A (10-11) slab of TiIr3 (space group P6_3/mmc) (9.6 Å film) was studied in LDA, where its work function equals 4.76 eV. Within MS-B86bl, a (001) slab of FeCo3Ge (space group Cmcm) (5.9 Å film) is found to have a work function of 4.53 eV. A (10-11) slab of Pd3Zn2Al2 (space group R-3m) (10.8 Å film) was studied in r2SCAN, where its work function equals 4.05 eV. A (10-11) slab of Co2ZnSn4 (space group R-3m) (7.2 Å film) was studied in r2SCAN, where its work function equals 4.50 eV.